First-principles data

formula, system, functional, remark, zero-point energy [eV]
gaseous GaMe3(py), name: trimethyl(pyridine)gallium, ωB97X-D3(BJ), -, 5.423
gaseous Zr(SiMe3)(OMe)3⁻, "doublet, anion of: trimethoxo(trimethylsilyl)zirconium", ωB97X-D3(BJ), the ion is at best metastable, 6.330
gaseous La(NEtMe)2(OH)⁻, "doublet, anion of: bis(ethylmethylamido)(hydroxo)lanthanum", ωB97X-D3(BJ), -, 6.227
gaseous MgCp(vinyl)⁻, "doublet, anion of: (cyclopentadienyl)(vinyl)magnesium", ωB97X-D3(BJ), the ion is at best metastable, 3.368
gaseous Si(GeH3)(NMe2)3, name: tris(dimethylamino)(germyl)silane, ωB97X-D3(BJ), -, 7.459
gaseous Cr(CO)5(NCMe), name: (acetonitrile)pentacarbonylchromium, ωB97X-D3(BJ), -, 2.469
gaseous Hf(vinyl)(NMe2)3, name: tris(dimethylamido)(vinyl)hafnium, ωB97X-D3(BJ), -, 7.802
gaseous PMe2(NiPr2), name: (diisopropylamino)dimethylphosphine, ωB97X-D3(BJ), -, 7.431
gaseous GeF(hmds)⁺, "doublet, cation of: (bis(trimethylsilyl)amido)fluorogermanium", ωB97X-D3(BJ), -, 6.298
gaseous ScCp2Br, name: bromobis(cyclopentadienyl)scandium, ωB97X-D3(BJ), -, 4.666
gaseous PtMe2(PMe3)⁻, "doublet, anion of: dimethyl(trimethylphosphine)platinum", ωB97X-D3(BJ), -, 5.023
gaseous Zr(OMe)4(NCMe), name: (acetonitrile)tetramethoxozirconium, ωB97X-D3(BJ), -, 5.788
gaseous TeH(OtBu)⁻, "doublet, anion of: (tert-butoxo)hydridotellurium", ωB97X-D3(BJ), -, 3.532
gaseous NbPhCl4⁺, "doublet, cation of: tetrachloro(phenyl)niobium", ωB97X-D3(BJ), -, 2.604
gaseous LaCp2(SiH3)⁺, "doublet, rearranged, cation of: bis(cyclopentadienyl)(silyl)lanthanum", ωB97X-D3(BJ), -, 5.250
gaseous V(NCO)4⁻, "triplet, anion of: tetrakis(isocyanato)vanadium", ωB97X-D3(BJ), -, 1.427
gaseous Mg(OH)(hfac)⁺, "doublet, cation of: (hexafluoroacetylacetonato)(hydroxo)magnesium", ωB97X-D3(BJ), -, 2.164
gaseous B(iPr)3, name: triisopropylborane, ωB97X-D3(BJ), -, 7.822
gaseous Ru(CO)2(tBu-dad)⁺, "doublet, cation of: dicarbonyl(1,4-di-tert-butyl-1,4-diazabutadiene)ruthenium", ωB97X-D3(BJ), -, 8.462
gaseous NiH(iPr-amd)⁻, "doublet, anion of: (N,N'-diisopropylacetamidinato)hydridonickel", ωB97X-D3(BJ), -, 6.741
gaseous La(OAc)3⁻, "doublet, anion of: tris(acetato)lanthanum", ωB97X-D3(BJ), the ion is at best metastable, 4.149
gaseous BH(iPr)2, name: diisopropylborane, ωB97X-D3(BJ), -, 5.460
gaseous Hf(GeH3)(NMe2)3, name: tris(dimethylamido)(germyl)hafnium, ωB97X-D3(BJ), -, 7.315
gaseous Cu(nacnac)(OH2)⁻, "doublet, in loosely held pieces, anion of: aqua(N,N'-dimethyl-2,4-pentanediiminato)copper", ωB97X-D3(BJ), the ion is at best metastable, 5.907